Simulation summary

r2SCAN shifted to the HSE06 gap run on Na3RuH7 (P42/mnm) finished: long-wavelength refractive index = 1.80, optical dielectric constant = 3.25, index of refraction at 589 nm = 1.85, birefringence Δn at long wavelengths = 0.015, optical birefringence at 589 nm = 0.012, Abbe number = 28